Computed values

* Al5ScN6 (P-4m2, tetragonal), (110) biaxial strain, ε = -1.6%: DFT-HSE06 computed Eg^dir 3.954 eV
* MoW4Ta2 (R-3m, rhombohedral): PET-MAD-S 1.6 (machine-learned potential) arithmetic mean of the Voigt and Reuss shear moduli 99.99 GPa, VRH Young's modulus 257.4 GPa, elastic stiffness coefficient c11 334.9 GPa, elastic stiffness coefficient c12 135.0 GPa, elastic stiffness coefficient c13 135.6 GPa, elastic stiffness coefficient c33 331.4 GPa
* MnRh2Ga (Fm-3m), -1.5% uniaxial strain along [001]: r2SCAN+rVV10 net magnetization 1.08 Bohr magnetons per atom
* TaAsO5 (P4/nmm, tetragonal), uniaxial strain ∥ [110]: -1.2%: DFT-PBEsol ε(0) 17.4
* MnSnNi10 (C2/m): optB86b-vdW average DOS within approximately ±0.4 eV of the Fermi level 1.262 states/eV per atom, spin polarization near EF -26.22 %, largest on-site spin moment 3.257 μ_B
* La3AlS (Pm-3m), on the lattice of La3ScS: DFT-r2SCAN average DOS within approximately ±0.2 eV of the Fermi level 0.612 states/eV per atom
* NbRhAl2 (P4/mmm): MACE-MPA-0 (machine-learned potential) average volume per atom 15.0 Å³ per atom
* In4TaHf (P4/mmm, tetragonal): DFT-HSE06 average DOS within approximately ±0.4 eV of the Fermi level 0.372 states/eV per atom, max. Γ phonon freq. (computed cell) 170.9 cm^-1, energy relative to the composition-weighted average of HfIn2 and TaIn2 in their P4/mmm forms -4.104 meV atom⁻¹